MnV$_{3}$Zn$_{2}$O$_{8}$ (R-3m, #166), biaxially strained by +1.5% in the (0001) plane, cell otherwise fixed by HSE06 -> highest spin magnetic moment among all atomic sites 4.073 μ_B
CaFeBi2O6 (R3) by LDA -> highest spin magnetic moment among all atomic sites 1.568 μ_B
CrPd2O6 (C2/m), spins alternating (001) planes by rev-vdW-DF2 -> highest spin magnetic moment among all atomic sites 1.976 μ_B, energy difference ΔE relative to the ferromagnetically initialised solution 0.86 meV per Cr atom
FeK$_{3}$O$_{4}$ (I4/mmm, #139) by HSE03 -> highest spin magnetic moment among all atomic sites 3.170 μ_B
O (P4$_{2}$/mnm, #136) by r²SCAN+D4 -> highest spin magnetic moment among all atomic sites 0.830 μ_B, median photon energy of the optical transitions 15.14 eV
OsS$_{2}$Br$_{12}$ (C2/m, #12), P = 1.5 GPa by LDA -> highest spin magnetic moment among all atomic sites 1.207 μ_B
MoKCsBr$_{6}$ (F-43m, #216) by HISS -> highest spin magnetic moment among all atomic sites 1.666 μ_B
MnCs$_{2}$F$_{6}$ (P-3m1, #164) by HSE06 -> highest spin magnetic moment among all atomic sites 2.885 μ_B
BaCuCrF6 (C2) by LDA+U -> highest spin magnetic moment among all atomic sites 2.948 μ_B
FeMnCsO$_{6}$ (P-31m, #162) by HSE06 (remark: not the ground state) -> highest spin magnetic moment among all atomic sites 2.543 μ_B
VHf$_{2}$S$_{6}$ (R-3, #148), P = 3 GPa by HSE12s -> highest spin magnetic moment among all atomic sites 1.717 μ_B
NaCuMnSe2 (Cm) by vdW-DF-C09 -> highest spin magnetic moment among all atomic sites 4.110 μ_B
Ba2CrNbO6 (Fm-3m), +1.6% uniaxial strain along [111], other dimensions held by r²SCAN+rVV10 (remark: not the ground state) -> highest spin magnetic moment among all atomic sites 2.768 μ_B
FeCdC$_{2}$O$_{6}$ (R-3, #148), moments aligned ferromagnetically by WC -> highest spin magnetic moment among all atomic sites 3.595 μ_B
Mn$_{2}$CaRb$_{2}$Te$_{4}$ (C2/m, #12), in the Cs$_{2}$CaMn$_{2}$Te$_{4}$ lattice by r2SCAN -> highest spin magnetic moment among all atomic sites 4.323 μ_B
VS$_{2}$ (Pa-3, #205), moments aligned ↑↑↓↓ by PBEsol+U+SOC -> highest spin magnetic moment among all atomic sites 2.445 μ_B, maximum absolute local orbital moment 0.034 μ_B, relative energy (FM start = 0) 83.04 meV per V atom
SrCoPdO6 (P-31m) by PBEsol -> highest spin magnetic moment among all atomic sites 1.134 μ_B
KRbU2O6 (Fm-3m), +1% uniaxial strain along [111] by LDA+U -> highest spin magnetic moment among all atomic sites 0.853 μ_B, strain energy E$_{s}$ 0.668 meV atom⁻¹, σ (uniaxial, tension positive) 1.367 GPa
VHf$_{2}$S$_{4}$Se$_{2}$ (P3m1, #156) by HSE06+D3(BJ) -> highest spin magnetic moment among all atomic sites 1.303 μ_B
CoHgC$_{4}$N$_{4}$Se$_{4}$ (I-4, #82), biaxially strained by -1.6% in the (001) plane by LDA -> highest spin magnetic moment among all atomic sites 2.372 μ_B
Mn$_{2}$GeI$_{6}$ (C2/m, #12) by HSE06 -> highest spin magnetic moment among all atomic sites 4.541 μ_B
NiSr$_{2}$SeO$_{6}$ (I4/m, #87) by LDA+U (remark: not the ground state) -> highest spin magnetic moment among all atomic sites 1.778 μ_B
MnCu$_{2}$SiS$_{3}$Se (Cm, #8), P = 5 GPa by r2SCAN -> highest spin magnetic moment among all atomic sites 4.290 μ_B
Mg3CoO6 (R-3), on the lattice of Mg3IrO6 by HSE06 -> highest spin magnetic moment among all atomic sites 2.288 μ_B